DFT results

crystal; space group; system; method; remark; result
Cu₂Au₂La; I4/mmm, No. 139; -; DFT-HSE06; -; enthalpy of formation -0.40 eV/atom
Au₂GeSe₃; Cc, No. 9; -; MACE-MPA-0 (machine-learned potential); without LO-TO splitting; highest optical phonon frequency at Γ 231 1/cm
hafnium disulfide (HfS₂); Fd-3m, No. 227; -; DFT-PBEsol; -; "ν (Hill average) 0.222; polycrystalline P-wave velocity 3.804 km s⁻¹; transverse wave speed cT in a polycrystalline solid 2.275 km s⁻¹; Debye temperature derived from elastic moduli 267.2 K"
K2NiF4-type dicalcium silicate; I4/mmm, No. 139; +4.5% shear strain between [001] and [100]; rev-vdW-DF2; -; "elastic strain energy 7.159 meV per atom; shear stress 4.764 GPa"